Si DB (3 N back-bonds) with P on the Si site, Si3N4 on polar GaN, near-interface, depth 5.1 Å in a-Si3N4 from interface 2 with the N face (000-1) of GaN by HSE (remark: one site in one model; shallow levels aren't counted; the defect moves or rebonds away from this site) => charge state with minimum formation energy at the GaN VBM 2 e, stable charge state at the CBM of GaN 0.00 e
N vacancy near the interface of SiO2 deposited on the polar faces of GaN, 3.2 Å into the GaN from interface 2 (N-face (000-1) GaN against SiO2), site bonded to 4 Ga by HISS (remark: one site in one model; shallow levels aren't counted) => charge state with minimum formation energy at the GaN VBM 3 e, stable charge state at the CBM of GaN -1 e